[r²SCAN+rVV10] H-Si(111) surface with each top Si atom singly terminated, etch step (*Si)GeH2(OH) → *Si(OH) + GeH2(g) (GeH2 leaving), A_cell = 1.15 nm² (remark: this method missed its lab check on barriers; the products lie above the transition state; the saddle covers only part of the step): forward barrier height ΔE‡ = 1.21 eV, effective barrier (largest energy rise from an earlier to a later state along the pathway, including desorption) = 1.67 eV
[rev-vdW-DF2] CH3CNCH adsorbed on the Al/Ir termination of IrAl(110) (remark: this method missed its lab check): ΔEf (vs. CH4(g), NH3(g), H2(g)) = 3.30 eV
[rev-vdW-DF2] CH3CH2CH2CH2 surface species on a CoSi2(111) slab with silicon termination: net QTAIM charge on the adsorbate = -0.57 e, work function change upon adsorption at one adsorbate per 1.12 nm² = -0.33 eV, highest harmonic vibrational frequency of the adsorbate = 3011 cm-1
[PBE0-D3(BJ)/SMD//B3LYP-D4] the aqueous cleavage of the Zr-O bond of Zr(OH)3-OZr(OH)3 (a cluster model of ZrO2) by H3PO4, 3 further explicit waters, etchant at 1 mol/L, a path on which the metal first binds the new group (remark: this method missed its lab check; the change with temperature is unreliable; the metal has fewer neighbors than in many solids, so may react far more easily than its film; the metal may hold too few waters; ωB97M-V's barriers on metals are below measured ones; forms with a further bridge, which can be much lower, were left out): log10 k (Eyring, per bond, k in s⁻¹, 80 °C, 1 M etchant) = 4.3, log10 k (Eyring, per bond, k in s⁻¹, 160 °C, 1 M etchant) = 5.7
[harmonic transition-state theory on RPBE//rev-vdW-DF2] reaction Ti(CH3)2Cp2* → Ti(CH3)2(Cp)* + (Cp)* on Si-terminated C54-TiSi2(111) (remark: a much lower path may exist; DFT didn't follow the whole path; the reactant is unbound in this method, so this means little): log10 kf(200 °C) in s⁻¹ = -2.5, log10 kf(300 °C) in s⁻¹ = 0.2, log10 kf(400 °C) in s⁻¹ = 2.2
[PBEsol on rescaled r²SCAN geometries] single F atom inserted into amorphous Ti35Al15N50, in one cell, at the highest saddle of the easiest endless path, with nearby atoms Ti 1.91, Al 1.93, Ti 2.41 Å away, without zero-point energy (remark: not checked against measurements; the glass itself settled at a saddle, which makes this unsure; for H in metallic glasses such barriers are mostly above the measured ones; a learned potential made the glass): per-atom activation energy of the permeation coefficient with F2 gas as the reference state = -2.24 eV, diffusion barrier = 2.60 eV
[PBE0-D3(BJ)] gas-phase reaction Sc(Me-amd)3 → Sc(Me-amd)2(CH3) + CH3NCNCH3, Me-amd: N,N'-dimethylacetamidinate (remark: the same calculation in ωB97M-V missed its lab check on main-group barriers; the saddle lies below the separated products; a bond opens before this saddle, over an unknown barrier): single-step activation enthalpy at 298 K = 247.0 kJ/mol, ΔS‡ at 298 K and 1 bar for one step = 4 J/(mol K)
[harmonic transition-state theory on RPBE//rev-vdW-DF2] dissociation of cyclo[CH(SiI2)CHCHCHCH]* into cyclo[CH(SiI)CHCHCHCH]* and I* on the Ni-terminated (100) slab of δ-Ni2Si (b < a < c): log10 kf(200 °C) in s⁻¹ = 11.5, log10 kf(300 °C) in s⁻¹ = 11.6, log10 kf(400 °C) in s⁻¹ = 11.7, log10 of the reverse rate constant in s⁻¹ at 300 °C, per site at unit coverages = 8.7
[RPBE] diffusion of the Mo vacancy along the coincidence interface of tetragonal MoSi2(110) with Ru(0001), surface cell ratio 7:19, misorientation 4.2°, Ru strain ε1 = 1.6%, ε2 = 1.3% (remark: the same calculation in r2SCAN missed its lab check; an idealized interface): E_seg relative to the same defect in bulk MoSi2 (negative = bound) = -1.53 eV
[HSE] monoclinic hafnium(IV) oxide, substitutional Au on the Hf site (Au_Hf), charge 0, spin 1/2, about C1 symmetry, nucleus: Hf with 7 O at 2.07 to 2.16 Å, 2.07 Å from the atom with the most spin (remark: this charge is never the stable one): atomic spin population (Voronoi partitioning) = -0.017 electrons, PAW-sphere s spin population of the atom = -0.001 electrons, net p-electron spin within the atom's projector augmented-wave sphere = -0.001 electrons, d-orbital spin population in the atom's PAW sphere = -0.017 electrons
[r²SCAN-D4//ωB97X-D3(BJ)] gas-phase dissociative electron attachment e⁻ + imidazole → C3H3N2 (SMILES C1=CN=C[N]1) + H⁻ (remark: not checked against measurements): thermochemical onset at 0 K = 3.29 eV
[ωB97M-V//ωB97X-D3(BJ)] gas-phase dissociation PCl2(OiPr)⁻ → PCl2⁻ + OiPr (remark: not checked against measurements): ΔE of dissociation at 0 K = 3.01 eV